DFT results

Q: What does r²SCAN+rVV10 shifted to the HSE06 gap give for CsCl3 (space group R-3m)?
A: The Abbe number is 16.